We ran PET-MAD-S 1.6 (machine-learned potential) on the (10-10) surface of Cu2Si [P-62m] (15.9 Å film) and found that its surface energy is 1.25 J/m2. When Mg₄Rh₃Ni [R3̄m, No. 166] is calculated with HSE06, the density of states within about 0.4 eV of the Fermi level is 0.361 states/eV per atom. We ran MACE-MPA-0 (machine-learned potential) on the (100) face of TiNi₅Cu₂ [I4/mmm, No. 139] (3.6 Å film) and found that its surface energy is 1.98 J/m2. We ran LDA on a neutral Br vacancy in KIBr₂ [R3̄m, No. 166] (28-atom cell) and found that its calculated widest gap near the Fermi level is 1.174 eV and its calculated gap between filled and empty levels is 0.325 eV. When In incorporated on the Zn sublattice in ZnN₆ [P1, No. 1] (1 in 4) is calculated with vdW-DF-cx, the net spin moment of the cell is 0.999 μB and the largest spin moment on one atom is 0.337 μB. We ran PBEsol on ZnCd₃Se₄ [Amm2, No. 38] and found that its onset of strong absorption (10 per μm) is 2.511 eV, its refractive index at 193 nm is 2.100 and its extinction coefficient at 193 nm is 1.931. When InBiS [C2/m, No. 12] is calculated with rVV10, the shear modulus (Hill average) is 9.54 GPa, the Young's modulus (Hill average) is 24.57 GPa and the Poisson's ratio (Hill average) is 0.287. We ran r²SCAN+D4 on B incorporated on the C sublattice in KC [I4₁/acd, No. 142] (1 in 16) and found that its net spin moment of the cell is 1 μB and its largest spin moment on one atom is 0.166 μB. We ran r2SCAN on MgCd₂Sc₃Ta₃ [Fmm2, No. 42] (remark: doubtful: it includes the strain energy of another functional's geometry) and found that its energy of mixing from MgScTa and CdScTa in the I4mm structure is -14.34 meV/atom. When Cd₄ZnSeTe₄ [I4̄m2, No. 119] is calculated with PBEsol, the elastic Debye temperature is 174.1 K. We ran HISS on Ni substituting for Pd in La2PdAs2 [P63/mmc] (1 in 6) and found that its density of states within about 0.4 eV of the Fermi level is 0.133 states/eV per atom. When the (100) face of FeCu₈ [I4/mmm, No. 139] (7.6 Å film) is calculated with PBEsol (remark: not the ground state), the calculated band gap is 0.00 eV.